Calculated properties

Task: estimate the LDA result for tetragonal BiInO$_2$Sc (I4mm) (biaxial ε$_∥$ = +2.4%, (001) plane).
Answer: density of states N(E) averaged over approximately E$_F$ ± 0.2 eV 0.246 states/eV per atom

Task: estimate the PET-MAD-S 1.6 (machine-learned potential) result for orthorhombic CaGaSiSr (Amm2).
Answer: volume per atom 27.3 Å³/atom

Q: What does rSCAN give for hexagonal C$_2$SiTi$_2$V (P6$_3$mc)?
A: The volume per atom is 11.4 Å³/atom.

Q: What does MACE-MPA-0 (machine-learned potential) give for orthorhombic BaLu$_2$O$_4$ (Cmcm)?
A: The lowest ω$_{opt}$(Γ) (< 0 if imaginary) is 41.08 cm⁻¹.

Q: What does r2SCAN give for trigonal C$_4$Mo$_2$SiTa (P3m1)?
A: The lowest ω$_{opt}$(Γ) (< 0 if imaginary) is 93.09 cm⁻¹.

Task: estimate the HSE06 result for hexagonal Al$_2$RhTi (P$\bar{6}$m2).
Answer: computed band gap E$_g$ 0.00 eV

Q: What does PBEsol give for tetragonal MgP$_4$Si$_2$Zn (I$\bar{4}$)?
A: The elastic constant C$_{13}$ is 67.13 GPa, the elastic constant C$_{33}$ is 113.2 GPa, the elastic constant C$_{44}$ is 56.17 GPa, the VRH Poisson's ratio is 0.287, the speed of sound (longitudinal, polycrystalline) is 7.007 km/s and the transverse wave speed c$_T$ in a polycrystalline solid is 3.832 km/s.

Task: estimate the BLYP result for NaS (R3m) (on the lattice of NaSe).
Answer: computed E$_g$^dir 0.970 eV

Q: What does DD-r2SCANH give for Ca4Po3Te (Pm-3m) (+3.6% biaxial strain in the (001) plane, other dimensions held)?
A: The computed band gap E$_g$ is 2.79 eV.

Q: What does r2SCAN give for Ba2Ag5AsSe5S (Cm)?
A: The lowest ω$_{opt}$(Γ) (< 0 if imaginary) is -156.6 cm⁻¹.

Q: What does PBEsol give for NiRu2 (P-3m1)?
A: The ρ × λ (directional average) is 4.356 10⁻¹⁶ Ω m², the (ρλ)_ab is 3.857 10⁻¹⁶ Ω m², the ρ$_{0λ}$ along c is 5.880 10⁻¹⁶ Ω m², the VRH Poisson's ratio is 0.284, the speed of sound (longitudinal, polycrystalline) is 6.493 km/s and the transverse wave speed c$_T$ in a polycrystalline solid is 3.563 km/s.

Q: What does PET-OMat-S (machine-learned potential) give for tetragonal AgCsMgTe$_2$ (I$\bar{4}$m2)?
A: The lowest ω$_{opt}$(Γ) (< 0 if imaginary) is 38.85 cm⁻¹.

Q: What does HSE06 give for B11 AuTi?
A: The density of states N(E) averaged over approximately E$_F$ ± 0.2 eV is 0.387 states/eV per atom and the average v$_F$ is 5.840 10⁵ m/s.

Q: What does HSE06 give for hexagonal Be$_5$Zr (P6/mmm)?
A: The volume per atom is 10.3 Å³/atom.

Q: What does HSE06 give for monoclinic molybdenum diphosphide (C2/m) (external pressure of 6 GPa) (remark: without LO-TO splitting)?
A: The maximum zone-center phonon frequency (no LO-TO splitting) is 536 cm⁻¹.

Task: estimate the SevenNet-0 (machine-learned potential) result for tetragonal AgPdPtTa (I$\bar{4}$m2) (remark: without LO-TO splitting).
Answer: maximum zone-center phonon frequency (no LO-TO splitting) 187 cm⁻¹